Computed values

We ran r2SCAN on a substitutional vanadium impurity in cubic Ir (iridium) (Fm$\bar{3}$m, No. 225) and found that its point-defect relaxation volume from a 216-site supercell calculation is -1.5 Å3, its distance from the point-defect atom to the closest iridium atom is 2.69 Å and its net atomic charge of the V defect atom from Bader analysis is 1.39 e.
We ran r2SCAN on Y on Si's site in 4H-SiC (P63mc) (in its lowest form at each charge) (remark: the spin is unsure; not checked against measurements) and found that its trace of the relaxation volume tensor for q = +1, E$_F$ at the VBM is 13.9 Å3, its charge-state +1 relaxation volume, Fermi level pinned to the conduction band edge is 14.2 Å3, its dE_f/dε_∥ ((001) biaxial strain, tension positive, charge state +1, E$_F$ = E$_{VBM}$) is -434 meV/%, its dE_f/dε for uniaxial stress ∥ [100] (ε > 0 in tension, q = +1, E$_F$ = E$_{VBM}$, min. over orientations) is -176 meV/% and its max ∂E$_{form}$/∂ε for [100] uniaxial stress, tension positive, maximum taken over orientations, charge state q = +1, ε$_F$ = VBM is -172 meV/%.
We ran HSE06 on Co on Al's site in alpha-Al2O3 (R-3c) (in its lowest form at each charge) (remark: not checked against measurements) and found that its trace of the relaxation volume tensor for q = -1, E$_F$ at the VBM is 5.8 Å3 and its charge-state -1 relaxation volume, Fermi level pinned to the conduction band edge is -2.4 Å3.
When H$_\text{i}$ diffusion in tetragonal NbAl$_3$ (niobium trialuminide) (I4/mmm, No. 139) (highest saddle point for diffusion in the (001) plane, H coordinated by 2 Al and 1 Nb) is calculated with r2SCAN (remark: rough, from a coarse k-mesh), the Ω$_{rel}$ is 3.1 Å3.
We ran r2SCAN on Ag replacing Ge in rutile germanium dioxide (P4$_2$/mnm, No. 136) (lowest-energy structure taken separately for each charge) (remark: not checked against measurements) and found that its trace of the relaxation volume tensor for q = -1, E$_F$ at the VBM is 10.2 Å3 and its charge-state -1 relaxation volume, Fermi level pinned to the conduction band edge is 1.9 Å3.
When a vacancy in body-centered cubic niobium (lowest-energy structure on the migration pathway) is calculated with PBEsol (remark: this method missed its lab check), the Ω$_{rel}$ is -7.7 Å3.
We ran r2SCAN on Al vacancy in Al8Mo3 (C2/m) (the 4i Al site whose nearest neighbor is Al at 2.65 Å, cell with β = 101°) and found that its point-defect relaxation volume from a 220-site supercell calculation is -6.5 Å3 and its shortest vacancy–Al distance is 2.42 Å.
When a substitutional Br impurity in cubic Rh (rhodium) (Fm$\bar{3}$m, No. 225) is calculated with r2SCAN, the point-defect relaxation volume from a 216-site supercell calculation is 5.8 Å3, the distance from the point-defect atom to the closest rhodium atom is 2.75 Å and the net atomic charge of the Br defect atom from Bader analysis is -0.18 e.
We ran r2SCAN on W replacing Al in B2 nickel monoaluminide (Pm$\bar{3}$m, No. 221) (remark: not checked against measurements) and found that its Ω$_{rel}$ is 5.0 Å3, its biaxial strain coefficient of the formation energy, (001) plane, tensile strain positive is -40 meV/% and its strain coefficient of the formation energy for uniaxial stress along [100], tension positive is -12 meV/%.
We ran r2SCAN on antisite As on the Ga sublattice in zinc-blende gallium arsenide (lowest-energy structure taken separately for each charge) and found that its trace of the relaxation volume tensor for q = +1, E$_F$ at the VBM is 8.9 Å3, its charge-state +1 relaxation volume, Fermi level pinned to the conduction band edge is 26.7 Å3, its dE_f/dε_∥ ((001) biaxial strain, tension positive, charge state +1, E$_F$ = E$_{VBM}$) is -46 meV/% and its linear coefficient of E$_f$(ε) for uniaxial stress in the [110] direction, ε > 0 in tension, charge state +1, ε$_F$ at the VBM is -23 meV/%.
When N replacing O adjacent to an interstitial H atom in rutile tin dioxide (P4$_2$/mnm, No. 136) (lowest-energy structure taken separately for each charge) is calculated with r2SCAN (remark: not checked against measurements), the relaxation volume ΔV$_{rel}$ of the 0 charge state is 3.7 Å3, the slope of the defect formation energy versus biaxial strain in the (001) plane (tensile positive) for charge state 0 is -68 meV/%, the dE_f/dε for uniaxial stress ∥ [100] (ε > 0 in tension, q = 0, min. over orientations) is -40 meV/% and the rate of change of the formation energy with uniaxial-stress tensile strain along [100], q = 0, highest value over orientations is 13 meV/%.
When C replacing Si adjacent to P replacing Si in beta-silicon nitride (lowest-energy structure taken separately for each charge) is calculated with r2SCAN (remark: not checked against measurements), the trace of the relaxation volume tensor for q = -1, E$_F$ at the VBM is -5.1 Å3, the charge-state -1 relaxation volume, Fermi level pinned to the conduction band edge is -7.4 Å3, the dE_f/dε_∥ ((001) biaxial strain, tension positive, charge state -1, E$_F$ = E$_{VBM}$) is 199 meV/%, the dE_f/dε for uniaxial stress ∥ [100] (ε > 0 in tension, q = -1, E$_F$ = E$_{VBM}$, min. over orientations) is 44 meV/% and the max ∂E$_{form}$/∂ε for [100] uniaxial stress, tension positive, maximum taken over orientations, charge state q = -1, ε$_F$ = VBM is 83 meV/%.